r²SCAN gives Sc2Pt3Ge2 (Pbam, #55) an elastic modulus c44 of 82.7 GPa, an elastic modulus c55 of 86.4 GPa and an elastic modulus c66 of 87.3 GPa.